First-principles data

Ca3ReN3 (Cmcm) by r2SCAN → magnetic moment 0.00 Bohr magnetons per atom
La2FeInO6 (C2/m) by r²SCAN+U → magnetic moment 0.00 Bohr magnetons per atom